Computed values

r2SCAN+rVV10 run on trigonal MnSbTe (P3m1) finished: ΔHf = -0.2 eV atom⁻¹
HSE06 run on monoclinic ordered Sr1.5Ca0.5PtCuAl4 (Cm) finished: ΔHf = -0.6 eV atom⁻¹
OFR2 run on orthorhombic ordered In0.5Ga0.5Se (Pmma) (remark: doubtful: it includes the strain energy of another functional's geometry) finished: ΔHf = -0.6 eV atom⁻¹
HSE06 run on orthorhombic V6W5Mo (Immm) (remark: doubtful: it includes the strain energy of another functional's geometry) finished: ΔHf = -0.1 eV atom⁻¹